DFT results

Within optB88-vdW//r²SCAN+rVV10, bis(ethylcyclopentadienyl)ruthenium adsorbed on a full inhibitor layer of aniline (bound by aniline + OH* → C6H6N* + H2O; 4.9 per nm²) on hydroxylated wurtzite ZnO(0001), with 5.6 bridging OH per nm² (1.44 nm² cell) (remark: not checked against measurements; the polar slab has an unscreened field) is found to have a molecular adsorption energy, E(surface + molecule) − E(surface) − E(molecule) of -0.98 eV.
Within rev-vdW-DF2//r²SCAN+rVV10, tetrakis(dimethylamido)hafnium adsorbed on a full inhibitor layer of ethanol (bound by EtOH + OH* → C2H5O* + H2O; 5.7 per nm²), less one molecule per cell, on w-CoO(0001) with a bridging OH density of 5.7 × 10¹⁴ cm⁻² (Co native oxide model) (surface cell area 1.40 nm²) (remark: not checked against measurements; this method nearly closes the oxide's gap) is found to have a molecular adsorption energy, E(surface + molecule) − E(surface) − E(molecule) of -0.56 eV.
Within optB88-vdW//r²SCAN+rVV10, tetrakis(dimethylamido)hafnium adsorbed on a full inhibitor layer of octylphosphonic acid (bound by OctPO3H2 → PC8H18O3* + ½ H2; 5.4 per nm²) on Cu(111) (clean surface) (surface cell area 1.48 nm²) (remark: not checked against measurements) is found to have a molecular adsorption energy, E(surface + molecule) − E(surface) − E(molecule) of -0.75 eV.
Within rev-vdW-DF2//r²SCAN+rVV10, HfCl4 adsorbed on a full inhibitor layer of benzoic acid (bound by PhCOOH → C7H5O2* + ½ H2; 2.0 per nm²) on W(110) (clean surface) (surface cell area 1.48 nm²) (remark: not checked against measurements; the inhibitors move aside, over an unknown barrier) is found to have a molecular adsorption energy, E(surface + molecule) − E(surface) − E(molecule) of -0.68 eV.
MoOCl4 adsorbed on Ge(100)-(2×1):H with one H per dimer atom (surface cell area 1.28 nm²) was studied in HSE06-D3(BJ)//r²SCAN+rVV10 (remark: not checked against measurements; an electron probably moves on adsorption; its electronic state is in doubt), where its molecular adsorption energy, E(surface + molecule) − E(surface) − E(molecule) equals -1.19 eV.
H2 adsorbed on Si(100)-(2×1), with one H on each dimer atom, carrying the product of Mo(C6H6)2 → Mo(C6H6)* + C6H6 (1.18 nm² cell) was studied in rev-vdW-DF2//r²SCAN+rVV10 (remark: not checked against measurements; a bond of the adsorbed molecule is much longer than in the gas; the precursor's own reaction is doubtful), where its molecular adsorption energy, E(surface + molecule) − E(surface) − E(molecule) equals -0.69 eV.
Within r²SCAN+rVV10, (1-ethyl-1,4-cyclohexadiene)(ethylbenzene)ruthenium adsorbed on Co(0001) (clean surface) (surface cell area 1.47 nm²) (remark: the adsorbed molecule has a nearly broken bond) is found to have a molecular adsorption energy, E(surface + molecule) − E(surface) − E(molecule) of -2.25 eV.
(cyclopentadienyl)tris(dimethylamido)hafnium adsorbed on Pt(111) (clean surface) (surface cell area 1.07 nm²) was studied in rev-vdW-DF2//r²SCAN+rVV10 (remark: this method missed its lab check on desorption; its electronic state is in doubt), where its molecular adsorption energy, E(surface + molecule) − E(surface) − E(molecule) equals -2.57 eV.
Bis(1-dimethylamino-2-propoxo)nickel adsorbed on methylated amorphous SiO2 (a model of SiOCH), with 2.8 Si-CH3 and 1.4 OH per nm² (1.45 nm² cell) was studied in r²SCAN+rVV10 (remark: not checked against measurements; one patch of a glass that a learned potential made; the slab may have a lower form), where its molecular adsorption energy, E(surface + molecule) − E(surface) − E(molecule) equals -1.31 eV.
Within r²SCAN+rVV10, bis(ethylcyclopentadienyl)ruthenium adsorbed on a full inhibitor layer of (dimethylamino)dimethyl(octyl)silane (bound by SiMe2(nOct)(NMe2) → SiC12H28N* + ½ H2; 1.1 per nm²), less one molecule per cell, on bare TiN(100) (1.78 nm² cell) (remark: not checked against measurements; its electronic state is in doubt) is found to have a molecular adsorption energy, E(surface + molecule) − E(surface) − E(molecule) of -1.28 eV.
Within optB88-vdW//r²SCAN+rVV10, MoOCl4 adsorbed on Ru(10-10) (clean surface) (surface cell area 0.92 nm²) (remark: not checked against measurements; a bond of the adsorbed molecule is much longer than in the gas; its electronic state is in doubt; r2SCAN+rVV10's magnetism here may be an artefact) is found to have a molecular adsorption energy, E(surface + molecule) − E(surface) − E(molecule) of -5.72 eV.
MoO2Cl2 adsorbed on a full inhibitor layer of pinacolborane (bound by HBpin + H* → BC6H12O2* + H2; 2.7 per nm²), less one molecule per cell, on amorphous Al2O3 with 7.2 OH/nm² (surface cell area 1.11 nm²) was studied in optB88-vdW//r²SCAN+rVV10 (remark: not checked against measurements; includes a rearrangement of the surface; one patch of a glass that a learned potential made; the slab has a lower form), where its molecular adsorption energy, E(surface + molecule) − E(surface) − E(molecule) equals -1.40 eV.